According to DFT (r2SCAN), an H atom (neighbours In at 1.80 Å (which has 4 O), In at 2.22 Å (5 O); nearest O at 2.63 and 2.67 Å) at an O vacancy holding one H (charge +1; as H on metal; the missing O was bonded to 2 In and 2 Zn; nearest metals In at 2.0 Å, Zn at 2.2 Å, In at 2.2 Å, Zn at 2.3 Å and Ga at 3.4 Å) in underdense amorphous InGaZnO4 of density 5.24 g/cm³ (remark: such values missed their lab check, which had only other elements; a learned potential made the glass) has a quadrupole coupling C_Q of ²H of 0.047 MHz and a field-gradient asymmetry η of 0.26.